Ge2STe [Pm] | LAK | median photon energy of the optical transitions: 2.838 eV